Computed values

α-cristobalite SiO2(101) with 4.9 Si-H per nm², etch step (*O)3SiH + HF(g) → (*O)2SiHF + *OH (HF breaking the Si-O back bond), in-plane cell area of 1.63 nm² / HSE06-D3(BJ)//r²SCAN+rVV10 with a ωB97M-V cluster correction (remark: r2SCAN+rVV10 missed its lab check on barriers) / activation barrier relative to the adsorbed reactants: 1.20 eV / transition-state energy relative to the separated reactants: 0.93 eV / back-reaction barrier: 0.84 eV
clean Si(001)-(2×1), reaction H2Se(g) → SeH* + H* (dissociative adsorption) at neighbouring atoms of two dimers in one row (bare Si and bare Si), surface supercell of 2.36 nm² / r²SCAN+rVV10 (remark: this method missed its lab check on barriers; a state with two lone dangling bonds may have a lower, spin-polarized form; no saddle was found) / E_act, measured from the start of the reaction coordinate: 0.00 eV
HfO2 glass, reaction Hf-O + NH3 → Hf-NH2 + H-O of one molecule with one Hf-O bond, one 3.55 Å bond, chosen for its low-lying saddle point, between the attacked Hf (bonded to 6 O) and the leaving O (bonded to 3 Hf, at 85°, 95° and 126° to the bond) / PBE0-D3(BJ) on r²SCAN+rVV10 geometries (remark: barely checked against measurements; a learned potential made the glass; other bonds change too; probably about 0.2 eV too low, to judge by coupled cluster on molecules; the search is unsure in glasses with a metal; the attacked bond doesn't fully break) / reaction barrier measured from the molecule's most stable state beside the bond: 0.37 eV
TiN(111), with a full layer of F in the places of the next N, reaction F* + SiMe3(NMe2) → NMe2* + SiMe3F (SiMe3(NMe2) = (dimethylamino)trimethylsilane), 0.93 nm² cell / optB88-vdW//r²SCAN+rVV10 (remark: r2SCAN+rVV10 missed its lab check on barriers; a higher saddle may lie on the way; a structure isn't fully relaxed) / activation energy from the adsorbed state: 3.03 eV / transition-state energy relative to the separated reactants: 2.38 eV
hydroxylated monoclinic ZrO2(-111), with 4.5 bridging OH per nm², carrying the product of O-H* + Ru(EtCp)2 → O-Ru(EtCp)* + EtCpH, reaction Ru(EtCp)* + H2 → RuH* + EtCpH, supercell area of 1.33 nm² / rev-vdW-DF2//r²SCAN+rVV10 (remark: not checked against measurements; a lower path may exist; the precursor's own reaction is doubtful) / activation energy from the adsorbed state: 1.17 eV / transition-state energy relative to the separated reactants: 1.04 eV
a-TiO2 with an OH site density of 4.1 sites/nm², reaction HfCl4 → HfCl3* + Cl*, supercell area of 1.46 nm² / ωB97M-V//r²SCAN+rVV10 (remark: r2SCAN+rVV10 missed its lab check on barriers; one patch of a glass that a learned potential made) / activation energy from the adsorbed state: 0.67 eV / transition-state energy relative to the separated reactants: -1.54 eV
hydrogen-passivated Si0.5Ge0.5(100)-2×1 surface with a single H bonded to every dimer atom, etch step (*Ge)(*Si)SiH2 + H(g) → (*Ge)SiH3 + *Si• (H• breaking the Si-Si back bond; once the site has reacted with 1 H2), at a site with one Si that starts bonded to H at 1.49, H at 1.49, Si at 2.35 and Ge at 2.39 Å, whose 2.35 Å bond breaks, 1.22 nm² cell / r²SCAN+rVV10 (remark: this method missed its lab check on barriers; for an etchant aimed at that atom, though a free one may go elsewhere; no saddle was found; one random arrangement of the alloy; semilocal DFT tends to lower or remove radicals' barriers) / activation energy barrier with the start of the path taken as zero: 0.00 eV